[HSE06] LaGd3Cd12 (P-6m2) (remark: doubtful: it includes the strain energy of another functional's geometry): formation energy referenced to the P63/mmc phases of GdCd3 and LaCd3 = 4.749 meV per atom
[HISS] Cd12 Gd1 La3 (No. 187) (remark: doubtful: it includes the strain energy of another functional's geometry): formation energy referenced to the P63/mmc phases of GdCd3 and LaCd3 = 5.267 meV per atom